First-principles data

crystal & space group & case & method & calculated band gap E$_{g}$ [eV] & lab value \\
\hline
BaSrHfTiO$_{6}$ & Pmmm & - & HSE06 hybrid DFT & 3.90 & - \\
Al$_{5}$PAs$_{4}$ & Imm2 & - & r2SCAN meta-GGA & 1.79 & - \\
alpha-GeTe & - & (11$\bar{2}$0) face, 4.2 Å thick film & HSEsol & 0.81 & bulk GeTe (R3m): optical gap = 0.8 eV (crystalline, approximate absorption edge, probably Burstein-shifted above the true gap) \\
NaCl-type NaH & - & - & HSE06@PBE & 4.81 & - \\